Compound & Symmetry & Case & Method & Result \\
\hline
HfTiSe4 & P-4m2 & - & GGA-PBE & ΔE$_{f}$ -0.88 eV per atom \\
orthorhombic Ru$_{3}$C & Cmcm & pressurized to 6 GPa & GGA-PBEsol & mean density of states in a window of roughly ±0.2 eV centred on E$_{F}$ 0.925 states/eV per atom \\